When solute carbon at the asymmetric (8 9̄ 1 5)/(4 3̄ 1̄ 1̄5) interface between two hcp ruthenium grains misoriented by 86° (lowest-energy structure located, 7.72 solutes per nm²) is calculated with DFT-r2SCAN (remark: the solute changed the boundary's structure; a lower structure may exist), the shortest C-Ru distance is 1.94 Å, the mean Bader charge of the C solute atoms is -0.80 e and the mean Voronoi volume of the C solute atoms is 10.2 Å³. When an interstitial C atom at the asymmetrical (3 4̄ 0)/(2 1̄1 10) boundary of a Σ75 (52.2°) bicrystal of CsCl-type RuAl (stability rank 3 (of 125 sites, from the most stable down) by ML interatomic potential, 0.75 solute atoms per nm² of area) is calculated with DFT-r2SCAN, the shortest C-Ru distance is 1.94 Å, the Bader charge of the C solute is -1.41 e and the Voronoi volume of the C solute is 8.7 Å³.